DFT results

With DD-r2SCAN + one-dimensional multiphonon theory with HSE06 coupling, we obtain for Au on Si's site next to interstitial O in diamond cubic Si [Fd-3m] (net spin 0 μB at charge +1 and 1 μB at charge 0) (remark: such values missed their lab check badly, and real capture can be far faster) a direct multiphonon capture cross-section at 300 K (hole capture at charge 0) of 1.4e-15 cm².
With HSE06 + one-dimensional multiphonon theory, we obtain for the C–vacancy complex (C_O–V_O) in monoclinic HfO2 [P2_1/c] (O sites with 4 Hf ligands, mean bond length 2.20 Å, and 3 Hf ligands, mean bond length 2.08 Å, net spin moment 1 μB when the charge is +3 and 0 μB when it is +2, metastable geometry at charge +3) (remark: it has rearranged away from the named sites; one charge is never the lowest (negative U); the host also self-traps holes; the repulsion is overstated; such values missed their lab check badly, and real capture can be far faster) a direct multiphonon capture cross-section at 300 K (hole capture at charge +2) of 6.5e-23 cm², a direct multiphonon capture cross-section at 450 K (hole capture at charge +2) of 1.2e-21 cm², a direct multiphonon capture coefficient at 300 K (hole capture at charge +2) of 4.3e-16 cm³/s and an activation energy of the capture cross-section near 300 K (hole capture at charge +2) of 0.19 eV.